First-principles data

Formula; Space group; Case; experiment; Functional; Remark; Result
triclinic Hf3Ti5Ru2; P1; -; -; PET-MAD-S 1.6 (machine-learned potential); -; heat of formation -0.33 eV/atom
tetragonal dimanganese boride; I4/mcm; -; formation enthalpy -91.6 kJ/mol (tetragonal, 298 K); PBEsol; -; heat of formation -0.48 eV/atom
LaAg3Zn2; P6/mmm; neutral Ag vacancy, 36-atom cell, from the pure elements; -; PET-MAD-S 1.6 (machine-learned potential); -; energy of formation 0.99 eV
tetragonal CaTi2Ir2(100) slab; I4/mmm; 6.3 Å film; -; r2SCAN+SOC; doubtful: it includes the strain energy of another functional's geometry; E_surf 1.81 J/m2
monoclinic W2CoNi(010) slab; C2/m; 8.3 Å film; -; LDA; -; calculated VBM–CBM gap 0.00 eV
monoclinic BiInTeS2; Pm; -; -; r2SCAN+D3(BJ); -; average volume per atom 27.3 Å³ per atom
SnSSe; -; arsenic dopant on a sulfur site (As_S) in a sheet, 1 in 12; -; HSE12; -; electron affinity χ 5.49 eV
rhombohedral Nb4MoS10; R3m; neutral missing niobium atom (V_Nb) (site 4 of 4), 45-atom cell, from the pure elements; -; HSE06+D3(BJ); doubtful: it includes the strain energy of another functional's geometry; energy of formation 5.88 eV
CuPSe; Pnma; (001) surface, 5.4 Å film; -; HISS; -; calculated VBM–CBM gap 0.00 eV
zinc-blende mercury selenide; -; bismuth dopant on a mercury site (Bi_Hg), 1 in 16; -; HSE06; doubtful: it includes the strain energy of another functional's geometry; substitution energy 1.03 eV
WCr7; R-3m; neutral Cr vacancy (next to 7 Cr and 1 W), 32-atom cell; -; r2SCAN; -; average DOS within approximately ±0.4 eV of the Fermi level 0.711 states/eV per atom
orthorhombic MgZn2S2Se(100) slab; Imm2; 11.7 Å film; -; PBEsol; -; ionization potential (IP) 5.96 eV
trigonal Sc2GaF9; P-3m1; -; -; HSE06; -; calculated VBM–CBM gap 9.05 eV
orthorhombic calcium orthostannate; Pbam; tungsten dopant on a tin site (W_Sn), 1 in 4; -; optB86b-vdW; -; "net magnetic moment of the simulation cell (spin only) 0.000 μB; maximum site-projected spin moment 0.011 μB"
CoC4N2H4Cl2; -; neutral C vacancy in a sheet, 26-atom cell; -; r2SCAN+rVV10; doubtful; electron affinity χ 4.48 eV
orthorhombic sodium tetrabromogallate; Pnma; neutral missing bromine atom (V_Br) (site 2 of 3), 24-atom cell; -; TM; -; "net magnetic moment of the simulation cell (spin only) 1 μB; maximum site-projected spin moment 0.316 μB"
BaSn2Te3; Pmc21; (110) surface, 8.2 Å film; -; r2SCAN+SOC; doubtful: it includes the strain energy of another functional's geometry; E_surf 0.30 J/m2
hexagonal CaCu2Si; P6_3/mmc; -; -; PBEsol; without LO-TO splitting; highest-frequency Γ mode without LO–TO splitting 350 cm^-1
rhombohedral CoPd(10-11) slab; R-3m; 9.1 Å film; -; PBEsol; -; magnetic moment 1.06 μ_B/atom
orthorhombic RbSr2BiO5(100) slab; Immm; 4.2 Å film; -; r2SCAN; -; calculated VBM–CBM gap 1.81 eV
orthorhombic GaB2P3(100) slab; Imm2; 5.1 Å film; -; r2SCAN; -; E_surf 1.33 J/m2
hexagonal Fe3Al2Ge; P6_3/mmc; ruthenium dopant on an iron site (Ru_Fe), 1 in 18; -; MS-PBEl; doubtful: it includes the strain energy of another functional's geometry; substitution energy -0.01 eV
AlVO4; Fd-3m; -; -; SCAN; doubtful: it includes the strain energy of another functional's geometry; heat of formation -2.79 eV/atom
Hf2ZrS3Se3; P31m; sheet, 3 layers; -; r2SCAN+D3(BJ); doubtful; electron affinity χ 5.18 eV
rhombohedral Sr3SeF3; R-3; neutral missing fluorine atom (V_F), 28-atom cell, from the pure elements; -; r2SCAN+D3(BJ)-ATM; doubtful: it includes the strain energy of another functional's geometry; energy of formation 6.52 eV
rhombohedral Y4PdAg2Ga(10-10) slab; R-3m; 7.2 Å film; -; optB88-vdW; -; average DOS within approximately ±0.2 eV of the Fermi level 0.761 states/eV per atom
orthorhombic silver indium sulfide(100) slab; Pna2_1; 7.0 Å film; -; r2SCAN; -; E_surf 0.41 J/m2
monoclinic FeRu2Ni2Cu; C2; -; -; PET-OMat-S (machine-learned potential); not the ground state; bulk elastic modulus 154 GPa
triclinic MgGa2Se2Te2; P1; copper dopant on a magnesium site (Cu_Mg), 1 in 5; -; r2SCAN+rVV10; doubtful: it includes the strain energy of another functional's geometry; substitution energy 2.57 eV
CrNi14Cu; P4/mmm; neutral B interstitial, 32-atom cell, from the pure elements; -; SevenNet-l3i5 (machine-learned potential); -; energy of formation -0.31 eV
tetragonal Be2SnSiP4; I-4; indium dopant on a silicon site (In_Si), 1 in 5; -; r2SCAN+rVV10; doubtful: it includes the strain energy of another functional's geometry; substitution energy 1.14 eV
tetragonal Ba2VS4(100) slab; I4/mmm; 11.5 Å film; -; HSE06; doubtful: the cells may be in different spin or electronic states, so their differences needn't come from the stated change; "average DOS within approximately ±0.2 eV of the Fermi level 0.094 states/eV per atom; electron spin polarization in an energy window around E_F 99.99 %; maximum site-projected spin moment 1.575 μB"